DFT results

Task: estimate the r2SCAN+rVV10 result for Pnma IrSi(101) on Pmn21 Cu2CdSiSe4(010) (remark: this method failed a lab check: work of separation).
Answer: interface separation energy 0.95 J/m^2

Task: estimate the r2SCAN+rVV10 result for tetragonal Nb3Si (100)/cubic In2O3 (100) (remark: this method failed a lab check: work of separation).
Answer: interface separation energy 3.06 J/m^2

Task: estimate the r2SCAN+rVV10 result for tetragonal Nb3Si (100)/cubic K3AuO (100) (remark: this method failed a lab check: work of separation).
Answer: interface separation energy 2.36 J/m^2

Task: estimate the r2SCAN+rVV10 result for hexagonal CuS (0001)/orthorhombic TiGe2 (010).
Answer: interface separation energy 1.04 J/m^2, closest atomic contact across the interface 2.41 Å and CPD 1.02 eV